Calculated properties

compound; symmetry; system; method; remark; result
Al(CH₃O)(CH₃)₂/Al₃Ta(110) (Al-terminated); -; -; RPBE//rev-vdW-DF2; the same calculation in rev-vdW-DF2 missed its lab check; "surface binding energy of the adsorbate, E_b (negative if bound) -0.99 eV; formation energy (reference phases: Al(s), CH₄(g), H₂O(g), H₂(g)) 0.98 eV"
the Σ19 (331)[1-10] symmetric tilt grain boundary in diamond-cubic Si; -; -; DFT-r2SCAN; -; shortest Si-Si distance 2.29 angstrom
amorphous In-Ga-Zn-O (In:Ga:Zn = 2:1:3); -; "In atom (bonded to 6 O; 3.52 Å from the defect) at an O vacancy holding one H (charge -1; as H on metal; the missing O was bonded to 2 In and 1 Zn; nearest metals Zn at 1.8 Å, In at 2.1 Å, In at 2.3 Å, In at 3.3 Å and In at 3.4 Å)"; HSE06 on r²SCAN geometries; "such values missed their lab check, which had only other elements; a learned potential made the glass; metals trap two of the electrons, and in HSE06 such forms are almost never as stable as charge +1; includes a lasting rearrangement of the glass"; QCC C_Q for In-115 -174 MHz
HfO₂ (polar orthorhombic Pca2₁) doped with La on 6.25% of the cation sublattice and charge-balanced by vacancies on 1.56% of O sites; -; zero stress, single Hf₃₀La₂O₆₃ SQS, lowest-energy unconstrained switching path found, 32 f.u. reversed; r²SCAN+rVV10; not checked against measurements; barrier height for polarization switching 43.8 meV per formula unit
cyclo[CCCHCHCHCH]* + * → cyclo[CCCCHCHCH]* + H* over Ir(111); -; -; RPBE//rev-vdW-DF2; not checked against measurements; reaction energy at infinite separation of the adsorbed species 0.81 eV
Si₂Ge≡Ge• centre near the SiO₂/relaxed Si₀.₇₅Ge₀.₂₅(001) interface; -; 1.4 Å into the Si0.75Ge0.25 from interface 1, total charge 0, reaction: Ge• + H2 → Ge-H + H; DFT-HSE06; "one path at one site in one model; the released atom ends up bonded, not free; an end point may not be fully relaxed; this method missed its lab check"; "apparent activation energy relative to the separated neutral dangling bond and gas-phase H₂ 1.64 eV; FS energy referenced to the separated reactants, neutral dangling bond and gas-phase H₂ 0.73 eV; ΔE_rxn (separated reactants → separated products) 1.50 eV"
intermediate in the insertion reaction AlF₃ + SiH₂ → Al(SiH₂F)F₂ in the gas phase; -; in the singlet state, with the new bonds and those yet to be cleaved; ωB97X-D3(BJ); -; "relative entropy at 298 K and 1 bar (vs. separated reactants) -137.8 J/(mol K); net charge of the first reactant fragment from Hirshfeld population analysis -0.16 e"
amorphous HfO2 on amorphous SiO2; -; "Si atom (bonded to 4 O at 1.58 to 1.77 Å; 2.4 Å from the defect's centre; 5.3 Å into the amorphous SiO2 from the interface) at interstitial H (charge +1; 5.7 Å into the amorphous SiO2 from the interface) in a stack"; PBEsol ΔSCF on HSE06 geometries; "atoms' shifts narrowly missed their lab check; one small model of the interface; the frozen core made Si's shifts 12% too large in test molecules"; "Si 2p core-level shift relative to the same atom in the defect-free structure 1.57 eV; contribution of initial-state effects to the silicon 2p XPS shift compared with the same atom without the defect 1.59 eV; final-state (screening) contribution to the Si 2p binding energy shift relative to the same atom in the defect-free structure -0.02 eV"
hydrogenated amorphous silicon carbide (SiC:H) with 42% H (modelled as Si40C44H60); -; one triplet O2 molecule, at one cell's bottleneck, centred 1.46 Å from the nearest atom of the undisturbed glass, closest contact O to H 2.11 Å; r²SCAN+rVV10; "the glass is a bond-switching model; the search can miss sites where the gas takes an electron or reacts; the gas is partly an ion, which semilocal DFT favours; another electronic state may be lower"; "length of the activated jump 2.7 angstrom; Δr_max of the glass atoms (initial to final state of the jump) 0.7 angstrom; single-hop migration barrier from the shallower site (coarser settings) 0.20 eV; single-hop migration barrier from the deeper site (coarser settings) 0.87 eV"
(114)[1-10] symmetric tilt grain boundary in θ-CuAl2; -; -; DFT-r2SCAN; may include another fault beside the boundary; "minimum Al-Al distance 2.63 angstrom; d_min(Al-Cu) 2.41 angstrom; minimum Cu-Cu distance 2.34 angstrom"
N_O in low-density a-InGaZnO₄ (5.24 g/cm³); -; O site, d(Zn–O) = 1.86, 1.89 Å and d(In–O) = 2.05 Å in the defect-free cell; DFT-HSE06; "a learned potential made the glass; not checked against measurements, and a related check on crystals missed; one site in one model"; "ΔE for filling V_O with ½N₂ (q = 0 → -1, E_F = E_CBM, negative if favorable) 0.51 eV; ΔE for filling V_O with ½N₂ (q = +2 → -1, E_F = E_CBM, negative if favorable) -0.02 eV"
Si vacancy near the interface of SiO2 on Si(001) under 1.5% biaxial compression; -; 2.1 Å into the Si from interface 1, at a site bonded to 4 Si; HISS; "one site in one model; the same calculation in HSE06 missed its lab check"; "+1/0 trap level above the silicon valence band edge 0.63 eV; 0/-1 trap level above the silicon valence band edge 0.88 eV"
ligand-exchange intermediate for ZnCl₂(g) + BH₃(g) → ZnHCl(g) + BH₂Cl(g); -; in the singlet state, with the new bonds and those yet to be cleaved; r²SCAN-D4//ωB97X-D3(BJ); not checked against measurements; enthalpy relative to the separated reactants at 298 K -71.9 kJ mol⁻¹
the gas-phase reaction Ni(C2H4)(CO)3 → Ni(CO)3 + C2H4; -; -; a collision-limit estimate on ωB97M-V//PBE0-D3(BJ); not checked against measurements; "log₁₀ of the upper-bound high-pressure-limit rate coefficient in s⁻¹ at 200 °C 10.8; log₁₀ of the upper-bound high-pressure-limit rate coefficient in s⁻¹ at 300 °C 11.9; log₁₀ of the upper-bound high-pressure-limit rate coefficient in s⁻¹ at 400 °C 12.8"
amorphous Si₃N₄ with one added Na atom; -; charge state +1, averaged over the lowest-energy site in each cell; DFT-r2SCAN; "this method missed its lab check; a learned potential made the glass; the guest binds to a flaw of the glass in some cells"; minimum interatomic distance to Na 2.32 angstrom
regular C-C bond near the SiO₂/4H-SiC interface (polar faces, model 4); -; 1.1 Å into the 4H-SiC from interface 1, the Si face, (0001), of 4H-SiC against SiO2, total charge 0, reaction: C-C + H2 → C-H + H-C; r²SCAN+rVV10 + transition-state theory with a kT/h prefactor; "one path at one site in one model; not checked against measurements"; "common logarithm of the forward rate coefficient in s⁻¹, with zero-point correction, at 125 °C -32.2; common logarithm of the forward rate coefficient in s⁻¹, with zero-point correction, at 400 °C -13.5; common logarithm of the zero-point-corrected back-reaction rate in s⁻¹ at 125 °C -26.3; common logarithm of the zero-point-corrected back-reaction rate in s⁻¹ at 400 °C -10.0"
hydroxylated m-HfO₂(001) at a bridging OH coverage of 7.6 nm⁻²; -; "N atom (in C9H24HfN3; bonded to 2 C and Hf; one of 2 alike) of the adsorbed product of the step O-H* + Hf(NEtMe)4 → O-Hf(NEtMe)3* + HNEtMe, coverage 0.95 × 10¹⁴ cm⁻²"; r²SCAN ΔSCF on r²SCAN+rVV10 geometries; "its lab check passed, but had no case like this; the product may have lower forms"; N 1s core-electron binding energy (CEBE) from the adsorbate-free substrate's vacuum level on a scale anchored to one measured line 402.31 eV
clean W(110) vs. a-Si₃N₄ bearing 4.3 NH₂/nm² and 4.3 NH/nm²; -; "initial uptake of bis(tert-butylimido)bis(dimethylamido)molybdenum after the inhibitor trimethoxy(propyl)silane (100 Pa; a full layer wherever it stays), at 10 Pa precursor"; transition-state theory on r²SCAN+rVV10 (no better than guessing on published processes); "this method missed its lab check on sticking probabilities; first steps on ideal surfaces, not a film's selectivity; one patch of a glass that a learned potential made; the limits are for a further step that takes 1 s or no time; the slab has a lower form; this approach missed its lab check on selectivity"; "lower bound on log10 of the ratio of uptake rates, W(110) to Si₃N₄, at 150 °C -30.8; log10(uptake rate on W(110) / uptake rate on Si₃N₄) at 150 °C, upper limit -24.4"
gaseous ReO2(NMe2); -; name: (dimethylamido)dioxorhenium; binary-encounter-Bethe (BEB) theory on Hartree-Fock orbitals with an ωB97M-V threshold; "not checked against measurements; Hartree-Fock's electronic state may differ from DFT's"; "peak total electron-impact ionisation cross-section 13.9 Å²; electron kinetic energy at the ionisation cross-section peak (E_peak) 85 eV"
cubic diamond (carbon); -; Nb on a lattice site, charge state -1, 2 unpaired electrons; DFT-HSE06; from a small supercell, whose images affect the defect strongly; "Nb-C bond length (4 nearest C atoms) 1.88 angstrom; spring constant along the Nb–C axis for each of the 4 nearest C atoms 31.3 eV/Å²"
baddeleyite (zirconium dioxide); -; interstitial Zr, charge +4, atom: O with 4 Zr at 1.98 to 2.28 Å, 2.0 Å from the defect; r²SCAN ΔSCF; such values missed their lab check; "O 1s XPS chemical shift vs. the equivalent site in the defect-free crystal 1.64 eV; ΔE_B(O 1s) relative to the perfect-crystal O site average 1.42 eV; initial-state term of ΔE_B(O 1s) (defective minus perfect crystal, same site) 1.66 eV; final-state term of the O 1s CLS (referenced to the equivalent site in the defect-free bulk) -0.02 eV"
CH3CH2I adsorbed on Co(0001); -; -; RPBE//rev-vdW-DF2; the same calculation in rev-vdW-DF2 missed its lab check; "surface binding energy of the adsorbate, E_b (negative if bound) -0.15 eV; reaction energy to form it from the gases CH₄, HI and H₂ 1.32 eV"
ZrO₂:Sn (Pca2₁, Sn on 3.12% of cation sites); -; mechanically free, single Zr₃₁SnO₆₄ SQS, monodomain, long axis as 1, polarization as 3, sign of P taken from the fluorite reference; DFT-PBEsol; not checked against measurements; "piezoelectric modulus e33 -1.70 C/m²; piezoelectric modulus e31 -1.85 C/m²; piezoelectric modulus e32 -1.88 C/m²; piezoelectric modulus e15 -0.30 C/m²; piezoelectric modulus e24 0.73 C/m²"
amorphous In-Ga-Zn-O (In:Ga:Zn = 4:1:1); -; "O atom (bonded to 2 In and 1 Zn; 3.72 Å from the defect) at interstitial H (charge +1; as a hydroxyl; nearest metals Zn at 2.4 Å, In at 2.5 Å, In at 2.6 Å, In at 2.7 Å and In at 2.7 Å)"; DFT-r2SCAN; "such values missed their lab check; a learned potential made the glass"; "¹⁷O quadrupole coupling constant (C_Q) 4.44 MHz; quadrupolar asymmetry 0.26"
amorphous In-Zn-O with In:Zn = 1:3; -; "Zn atom (bonded to 4 O; 3.47 Å from the defect) at an O vacancy (charge 0; the missing O was bonded to 1 In and 3 Zn; nearest metals In at 1.7 Å, Zn at 1.8 Å, Zn at 1.9 Å, Zn at 2.3 Å and Zn at 3.4 Å)"; DFT-r2SCAN; "not checked against measurements; a learned potential made the glass; with the core hole its sign may differ"; "initial-state Zn 1s core-level binding energy shift relative to the Zn average in the defect-free film 0.17 eV; ΔE_B(Zn 1s, initial state) with respect to the same site in the defect-free cell -0.16 eV"
gaseous CCl2Br2; -; name: dibromodichloromethane; binary-encounter-Bethe (BEB) theory on Hartree-Fock orbitals with an ωB97M-V threshold; not checked against measurements; "electron-impact ionization rate constant (Maxwellian EEDF, T_e = 2 eV) 3e-16 m³/s; electron-impact ionization rate constant (Maxwellian EEDF, T_e = 3 eV) 2.8e-15 m³/s; electron-impact ionization rate constant (Maxwellian EEDF, T_e = 5 eV) 2e-14 m³/s; electron-impact ionization rate constant (Maxwellian EEDF, T_e = 10 eV) 1.1e-13 m³/s"
hexagonal ruthenium; P6₃/mmc, no. 194; freestanding (0001) thin film (t = 2.99 nm), 14 layers of atoms, upper face decorated with ordered nitrogen adatoms (7.9 nm⁻²), J ∥ [112̄0], T = 300 K; RPBE on rescaled r²SCAN geometries; not checked against measurements; "ballistic conductance per unit width at E − E_F = -0.2 eV 45.7 G₀/nm; ballistic conductance per unit width at E − E_F = -0.1 eV 47.6 G₀/nm; ballistic conductance per unit width at E − E_F = +0.1 eV 49.4 G₀/nm; ballistic conductance per unit width at E − E_F = +0.2 eV 51.3 G₀/nm"
rhombohedral Mg₂Ni₃Si; R3̄m, no. 166; -; r²SCAN + Boltzmann transport; this method missed its lab check; "phonon-limited electrical resistivity along a at 373 K 31.0 μΩ·cm; electrical resistivity due to phonon scattering at 373 K, current along c 8.73 μΩ·cm; direction-averaged phonon-limited resistivity at 373 K 16.7 μΩ·cm"
step NH₃* + Cl* → NH₂* + HCl* on the Al-terminated γ-TiAl(110) surface; -; -; harmonic transition-state theory on RPBE//rev-vdW-DF2; -; log10(k_rev/s⁻¹) at 300 °C, per site at unit coverages 8.2
a-Ta₃N₅; -; reaction Ta-N + HF → Ta-F + H-N of one molecule with one Ta-N bond, at one 2.11 Å bond picked for a low transition state, with the attacked Ta bonded to 7 N, and the leaving N to 3 Ta at angles of 91° and 138° to the bond, before the molecule comes; r²SCAN+rVV10; a learned potential made the glass; "attacked-Ta Bader charge 2.53 e; Bader charge on the leaving N atom -1.47 e"
perovskite SrTiO₃ with 6 Ti replaced by Hf in a supercell of 8 formula units; -; 1 SQS cell, unstressed, sp. gr. P21, a_pc ≤ b_pc ≤ c_pc, monodomain, 0 K, const. strain; DFT-PBEsol; "the same calculation in r2SCAN+rVV10 missed its lab check; the cell is polar, so this may be a frozen ferroelectric's response; omits the quantum motion that keeps real SrTiO3 non-polar"; "mean static dielectric constant ε_0 41.5; a-axis static dielectric constant 48.6; static relative permittivity along the b axis 44.0; static k value in the c direction 32.0"
Cu(111) (clean surface); -; full inhibitor layer of hexanethiol (bound by HexSH → C6H13S* + ½ H2), 1.48 nm² surface unit cell, packing density 6.1 molecules/nm²; r²SCAN+rVV10; -; "widest pinhole diameter upon removal of the most weakly adsorbed molecule 2.4 angstrom; surface coverage θ from the molecules' van der Waals radii 0.98; diameter of the largest pinhole in the layer 0.4 angstrom; mean molecular height above the surface, measured to the topmost atom 10.5 angstrom"